Calculated properties

We ran DFT (PBEsol) on TaWMo₂C₄ (space group P3m1) and found that its density of states N(E) averaged over approximately EF ± 0.2 eV is 0.340 states/eV per atom.